compound	case	method	remark	¹⁷O NMR quadrupolar coupling parameter C_Q [MHz]	asymmetry η_Q of the quadrupole coupling tensor
amorphous InGaZnO4 of low density (5.24 g/cm³)	O atom (bonded to 1 In and 3 Zn; 3.54 Å from the defect) at an O vacancy holding one H (charge +1; as H on metal; the missing O was bonded to 2 In and 2 Zn; nearest metals In at 2.2 Å, Zn at 2.3 Å, Zn at 3.2 Å, In at 3.3 Å and Ga at 3.5 Å)	r2SCAN meta-GGA	such values missed their lab check; a learned potential made the glass; includes a lasting rearrangement of the glass; the sign means little, as η is near 1	1.94	0.99